First-principles data

Within r²SCAN, HfTi2V3N6 [C2/m] is found to have a calculated band gap of 0.00 eV. Within SCAN, AlIn2PSb2 [Cm, No. 8] (under biaxial strain of +1.6% in the (001) plane) (remark: doubtful: so small a gap may close between the k-points) is found to have a calculated band gap of 0.08 eV.